Calculated properties

[r2SCAN+rVV10] C₂₄H₂₀N₆O₂ in P1̄, no. 2: second-order elastic constant C44 = 17.9 GPa, second-order elastic constant C55 = 4.2 GPa, second-order elastic constant C66 = 7.8 GPa, second-order elastic constant C14 = -2.5 GPa, second-order elastic constant C15 = 1.2 GPa, second-order elastic constant C16 = 1.0 GPa